First-principles data

Q: What does GGA-PBEsol give for the (100) tetragonal AgLi₂AsS₄ surface [I4̄2m] (t_film = 8.3 Å)?
A: The ionisation energy is 5.6 eV.